Crystal	Case	Method	Remark	Shortest edge of the pseudocubic cell [Å]	Middle edge of the pseudocubic cell [Å]	Longest edge of the pseudocubic cell [Å]
P21/c monoclinic ZrO2 with 6.25% Al and 6.25% Ga cation-site substitution and 3.12% compensating O-site vacancies	stress-free, one quasi-random Zr28Al2Ga2O62 cell	HSE06	not checked against measurements	5.117	5.148	5.303
ZrO2 with the monoclinic P21/c structure, Gd acceptors on 18.8% of the cation sublattice, O-site vacancies (4.69%) providing charge compensation	stress-free, one quasi-random Zr26Gd6O61 cell	PBEsol	not checked against measurements	5.209	5.237	5.342
P21/c monoclinic HfO2 with 12.5% Y and 6.25% Si cation-site substitution and 3.12% compensating O-site vacancies	stress-free, one quasi-random Hf26Y4Si2O62 cell	r2SCAN	not checked against measurements	5.190	5.210	5.300
antipolar orthorhombic (Pbca) HfO2 with Y on 3.12% of the cation sites and Nb on 3.12% of the cation sites	stress-free, one quasi-random Hf30YNbO64 cell	PBEsol	not checked against measurements	4.996	5.051	5.221
HfO2 with the monoclinic P21/c structure, Al acceptors on 6.25% of the cation sublattice, O-site vacancies (1.56%) providing charge compensation	clamped to the polar phase's (111) plane at -1% biaxial strain, in its own lowest orientation, one quasi-random Hf30Al2O63 cell	LDA	not checked against measurements; the monoclinic phase is strongly distorted	4.987	5.071	5.269
Ga-doped antipolar orthorhombic Pbca Hf0.5Zr0.5O2 with 6.25% Ga on the cation sites and 1.56% charge-compensating O vacancies on the O sites	clamped to the polar phase's (111) plane at +1% biaxial strain, in its own lowest orientation, one quasi-random Hf15Zr15Ga2O63 cell	LDA	not checked against measurements	4.979	5.036	5.194
m-HfO2 (space group P21/c) with substitutional Gd at 3.12% of cation sites and F at 1.56% of anion sites	stress-free, one quasi-random Hf31GdO63F cell	r2SCAN	not checked against measurements	5.130	5.191	5.307
antipolar o-phase (Pbca) of HfO2 in which N replaces 9.38% of the host anions and charge-balancing vacancies take up 4.69% of the O sublattice	stress-free, Hf32O55N6 cell	r2SCAN+rVV10	not checked against measurements	5.032	5.074	5.158